Computed values

According to r²SCAN, Sn3Ti5S (space group No. 193) has an electron occupation of the 3p subshell per sulfur atom of 4.5 and an E_F-referenced center of mass of the occupied S 3p partial DOS of -5.86 eV.

According to r²SCAN, CuPt3La2Sb4 (space group No. 115) has an abs. cross section per particle volume (small sphere in water, 400–700 nm) of 16 μm²/μm³ and an abs. cross section per particle volume (small sphere in water, 700–1350 nm) of 7.1 μm²/μm³.

According to r²SCAN, Y6BiO12 (space group R-3) has a hole effective mass m_h* in the (001) plane of 3.8 m₀ and an effective mass of holes in the c direction of 5.9 m₀.

At the r²SCAN level, Al2IrRh (space group No. 225) shows an average volume per atom of 13 Å³/atom.

At the r²SCAN level, CaCuAlGe2 (space group I-4m2) shows an ε_2^inter(3 eV) of 22 and an ε_2^inter(5 eV) of 8.0.

At the r²SCAN level, GaAu2AgBa (space group No. 119) shows a V_zz at the Ga nucleus of -3.86 ×10²¹ V/m², a Ga quadrupolar asymmetry parameter η_Q of 0.00, an unsigned quadrupole coupling constant (QCC) of Ga of 16.0 MHz and a maximum gallium nuclear quadrupole resonance (NQR) frequency of 7.99 MHz.

At the r²SCAN level, Au3Cu2Mg2 (space group No. 65) shows an avg. Bader charge (Mg) of 1.60 e, an avg. Bader charge (Cu) of 0.13 e and an avg. Bader charge (Au) of -1.15 e.

At the r²SCAN level, Zn2Cu3La2 (space group No. 12) shows an electron occupation of the 3d subshell per zinc atom of 9.9 and an E_F-referenced center of mass of the occupied Zn 3d partial DOS of -7.50 eV.

At the r²SCAN level, Rh6HoGe4 (space group No. 187) (remark: 4f levels left out) shows a theoretical energy gap of 0.0 eV.

At the r2SCAN+rVV10 level, U3AgCs2S8 (space group No. 8) shows an electron occupation of the 5p subshell per cesium atom of 6.0, an E_F-referenced center of mass of the occupied Cs 5p partial DOS of -8.84 eV, an electron occupation of the 4d subshell per silver atom of 9.8, an E_F-referenced center of mass of the occupied Ag 4d partial DOS of -3.55 eV, an electron occupation of the 6d subshell per uranium atom of 2.4 and an electron occupation of the 5f subshell per uranium atom of 2.8.

According to r²SCAN, RuZr4Hf (space group No. 12) has an unscreened intraband plasma energy of 3.02 eV, a smallest principal Drude plasma energy ħω_p of 2.79 eV, a position of the lowest plasmon resonance of 16.75 eV, a solar absorptance α_s (opaque) of 40 %, a visible light transmittance of a 10 nm film of 19 % and a width of the photon-energy range with hyperbolic dispersion of 0.00 eV.

According to r2SCAN+rVV10, C11H8Cl2N2O2 (space group No. 2) has an electron band mass of 2.90 m₀.